When substitutional Cl_O in the a-Ta2O5-based stack between TiN(001) electrodes, O excess 5.2 nm⁻² (2.2 Å from the electrode's outer plane at interface 1, at a site bonded to 1 Ta + 1 Ti, 8.6×10¹³ per cm²) is calculated with HSE06 (remark: one site in one model), the defect-to-electrode electron transfer (Bader charge analysis) is 0.41 and the charge state of the Cl atom by Bader charge partitioning is -0.62 e.